{"compound": "Ag2Al2S3Te", "space_group": "C2", "method": "DFT (LDA)", "computed minimum vertical band gap [eV]": 1.388}
{"compound": "Ta2OsIr2NiZn2", "space_group": "C222", "system": "at 15 GPa", "method": "MACE-MPA-0 (machine-learned potential)", "average volume per atom [A^3/atom]": 13.9}
{"compound": "Au2Nb", "space_group": "P6/mmm", "method": "rMS-RPBEl", "density of states within about 0.2 eV of the Fermi energy [states/eV per atom]": 0.316, "average Fermi velocity [10⁵ m/s]": 6.264}
{"compound": "Co3Mn5Nb3Zn", "space_group": "P3m1", "system": "+1.5% strain applied along the [0001] axis", "method": "DFT-r2SCAN", "remark": "doubtful", "total magnetic moment per atom [μ_B/atom]": 0.19}
{"compound": "O6Pb2SnZr", "space_group": "P4/mmm", "method": "DFT-HSE06", "strong-absorption onset (α = 10 μm⁻¹) [eV]": 4.688, "reflectance R at λ = 589 nm [%]": 15.60, "index of refraction at 589 nm": 2.306, "imaginary refractive index (589 nm)": 0.000, "index of refraction at 193 nm": 2.475, "imaginary refractive index (193 nm)": 1.320}
{"compound": "Ag3BiSe4", "space_group": "P-43m", "method": "SG4", "Hill-averaged Poisson ratio": 0.431, "vL (polycrystal) [km/s]": 3.151, "shear sound speed (polycrystalline) [km/s]": 1.099, "Debye temperature (elastic) [K]": 123.5}
{"compound": "CoIn3Ir2", "space_group": "P-3m1", "method": "PET-OMat-S (machine-learned potential)", "G_VRH [GPa]": 35.81, "Hill-averaged Young's modulus [GPa]": 99.58, "elastic modulus C11 [GPa]": 228.1, "elastic modulus C12 [GPa]": 123.7, "elastic modulus C13 [GPa]": 102.6, "elastic modulus C33 [GPa]": 251.1}
{"compound": "CdI2-type S2Si", "system": "strained +2.25% in shear between [0001] and [11-20]", "method": "DFT-r2SCAN", "remark": "doubtful", "directionally averaged hole effective mass (harmonic mean) [m0]": 0.492}
{"compound": "Ag2MgS4Sn", "space_group": "P-42m", "method": "rSCAN", "computed band gap Eg [eV]": 0.98}
{"compound": "B2BiKO6", "space_group": "R-3", "method": "SevenNet-0 (machine-learned potential)", "compression modulus [GPa]": 39}
{"compound": "Br5Rb2V", "space_group": "I4mm", "method": "DFT-PBEsol", "average volume per atom [A^3/atom]": 34.9}
{"compound": "PSe2", "space_group": "C2", "method": "DFT (LDA)", "effective mass of electrons [m0]": 1.19}
{"compound": "HfPd4Pt2Zr", "space_group": "P4/mmm", "method": "LDA (VWN)", "remark": "doubtful: the average over energy may be far from the value at the Fermi level itself, and can even change the other way", "density of states within about 0.2 eV of the Fermi energy [states/eV per atom]": 0.283}
{"compound": "Ge6SiC", "space_group": "P3m1", "method": "LDA+SOC", "computed band gap Eg [eV]": 0.00}
{"compound": "SSbSc", "space_group": "P4/nmm", "system": "+3% strain applied along the [001] axis", "method": "DFT-r2SCAN", "density of states within about 0.2 eV of the Fermi energy [states/eV per atom]": 0.116, "strain energy per atom [meV per atom]": 7.979, "uniaxial stress (+ tensile, − compressive) [GPa]": 3.762}
{"compound": "CIN", "space_group": "P4/nmm", "method": "r²SCAN+D3(BJ)", "effective mass of electrons [m0]": 1.22}
{"compound": "HfO2Sc6Zr", "space_group": "Cm", "method": "DFT-HSE06", "density of states within about 0.2 eV of the Fermi energy [states/eV per atom]": 0.700}
{"compound": "Al3Mo3NbTi", "space_group": "Pmm2", "method": "rSCAN", "density of states within about 0.2 eV of the Fermi energy [states/eV per atom]": 0.631}
{"compound": "CI2Sc2", "space_group": "P-3m1", "system": "-0.5% (0001) biaxial strain", "method": "rev-vdW-DF2", "strain energy per atom [meV per atom]": 0.637, "mean in-plane stress (negative in compression) [GPa]": -0.788}
{"compound": "InRuSe4", "space_group": "P21/c", "method": "MACE-MPA-0 (machine-learned potential)", "remark": "doubtful: it relaxed to a cell whose proportions differ from the given one's by over 8%", "compression modulus [GPa]": 77}
{"compound": "FePt6Zn", "space_group": "P4/mmm", "method": "vdW-DF-C09", "total magnetic moment per atom [μ_B/atom]": 0.50}
{"compound": "CsLaSi2O6", "space_group": "P4/mmm", "method": "rSCAN", "remark": "doubtful", "directionally averaged hole effective mass (harmonic mean) [m0]": 0.951}
{"compound": "Ru8Ge", "space_group": "I4/mmm", "method": "DFT-PBEsol", "mass per unit volume [g cm⁻³]": 12.04, "mean nearest-neighbour distance [Å]": 2.586, "length of lattice vector a [Å]": 8.018, "c-axis lattice parameter [Å]": 3.780, "⟨dNN⟩ (Ru site, 12-fold coordination) [Å]": 2.667}
{"compound": "Co5IrTi6", "space_group": "Immm", "system": "-2% strain applied along the [010] axis", "method": "DFT-PBEsol", "density of states within about 0.4 eV of the Fermi energy [states/eV per atom]": 1.085, "electron spin polarization in an energy window around EF [%]": 13.78, "largest on-site spin moment [Bohr magnetons]": 0.900, "strain energy per atom [meV per atom]": 2.781, "uniaxial stress (+ tensile, − compressive) [GPa]": -2.845}
{"compound": "Mo7Nb", "space_group": "P4/mmm", "method": "DFT-PBEsol", "average volume per atom [A^3/atom]": 15.5}
{"compound": "AgF4La", "space_group": "P4/mmm", "method": "DFT-PBEsol", "G_VRH [GPa]": 21.71, "Hill-averaged Young's modulus [GPa]": 59.42, "elastic modulus C11 [GPa]": 140.9, "elastic modulus C12 [GPa]": 65.09, "elastic modulus C13 [GPa]": 47.65}
{"compound": "Sb4Se7Sn", "space_group": "P-3m1", "method": "r²SCAN+rVV10", "remark": "without LO-TO splitting", "ω_max(Γ) [cm^-1]": 207}
{"compound": "GeO4Zr", "space_group": "Cmmm", "method": "SevenNet-0 (machine-learned potential)", "lowest zone-center optical phonon frequency (negative if imaginary) [cm^-1]": 134.7}
{"compound": "naphthalene (C10H8)", "system": "pressure: 0.5 GPa", "method": "HSE06+D3", "remark": "doubtful", "directionally averaged hole effective mass (harmonic mean) [m0]": 2.362}
{"compound": "As2BrClH4Hg2", "space_group": "Pmm2", "method": "DFT (LDA)", "remark": "doubtful: it includes the strain energy of another functional's geometry", "formation enthalpy [eV/atom]": -0.21}
{"compound": "Sc3Ga3WO12", "space_group": "R3", "method": "G0W0+BSE", "exciton binding energy (lowest direct state) [eV]": 1.024, "lowest bright exciton energy [eV]": 4.743, "BSE refractive index at 589 nm": 2.250}
{"compound": "Ba2O6YZr", "space_group": "C2/m", "system": "pressure: 20 GPa", "method": "DFT-r2SCAN", "length of lattice vector a [Å]": 10.09, "length of lattice vector b [Å]": 5.771, "c-axis lattice parameter [Å]": 5.933, "mass per unit volume [g cm⁻³]": 6.526, "mean nearest-neighbour distance [Å]": 2.149, "minimum first-shell coordination distance d_min of Zr [Å]": 2.036}